With r²SCAN molecular dynamics, we obtain for the recoil ejection of Zn from the surface of bare wurtzite ZnO(10-10) (kick 25° from the outward normal at a random open azimuth to the Zn atom, which has 3 Zn-O bonds to the surface and lies 0.34 Å below the highest atom, 1.34 nm² cell at 0 K, one trajectory after a recoil of 9.671 eV) a maximum restoring force on the Zn atom of 4.26 eV/Å, a vertical distance risen by Zn at the point of strongest force of 1.37 Å, an ejection angle from the surface normal as the Zn clears the surface of 47 deg, a lateral kinetic energy of the Zn atom as it clears the surface of 0.53 eV, a lattice kinetic energy as the departing Zn atom clears the slab of 1.34 eV and a max. displacement in the slab as the Zn gets clear of 0.62 Å.